Calculated properties

K2NaInSb2 (Cmce) | r2SCAN | enthalpy of formation: -0.63 eV per atom
Ca3AlAs3 (Pnma) | r²SCAN+rVV10 | incompressibility: 52 GPa
tetragonal CsN3 (I4/mcm), (112) surface | r2SCAN | ionization potential: 4.64 eV
Pd2CuBe (P4/mmm) | r2SCAN | rigidity modulus: 63 GPa | E-modulus: 169 GPa
Ti4V3 (P21/m) | r2SCAN | √⟨v_F²⟩: 1.95 10⁵ m/s | plasma frequency for light polarized along a: 2.47 eV | plasma energy along the b direction: 2.10 eV | unscreened plasma frequency along c: 2.23 eV
YRhGe2(131) (Cmcm) | r2SCAN | work function Φ: 4.20 eV
Cu3SiTe4(001) (I-42m) | r²SCAN+rVV10 | work function Φ: 5.14 eV
CuCdAlTe3 (Cm) | PBEsol, with HSE06's band energies | percentage of n-type resistivity due to acoustic-phonon scattering, rounded to the nearest 5%: 5 % | electron momentum scattering time: 120 fs | μ_n from full matrix elements, maximum over axes: 1600 cm2/V·s | thermopower magnitude at an electron density of 10¹⁸ cm⁻³ from the same model: 220 μV/K | m*_DOS (electrons, HSE06 bands): 0.14 m₀ | μ_w (n-type): 71 cm2/V·s
Ag2CdSiO4 (I-4) | HSE06 | enthalpy of formation: -1.34 eV per atom
Nb2RuB2 (P4/mnc), compare: mixture | PBEsol against the same mixture relaxed again | PBEsol decomposition energy ΔE_decomp (compound minus competing-phase mixture): 31 meV atom⁻¹
HfNbC2(001) (I41/amd) | r2SCAN | work function Φ: 3.52 eV
Li2Ni3Zn4(10-11) (P-3m1), nonmagnetic calculation | r2SCAN | work function Φ: 3.29 eV
Th2S3-type titanium sesquioxide (Pnma) | r²SCANh | theoretical band gap E_g: 0.82 eV; vs observed: Ti2O3 (phase not stated): band gap 0.2 eV (semiconducting phase below 390 K)
Nb4VO12 (P1) | r²SCAN+U | lowest Γ-point optical vibrational wavenumber: 70 cm-1
Cs2LiMnO4 (Cmc21) | r²SCAN+U (remark: the magnetic order is undecided) | net spin moment: 0.00 μB per atom
calcite-type nickel(II) carbonate | B3LYP | theoretical band gap E_g: 5.14 eV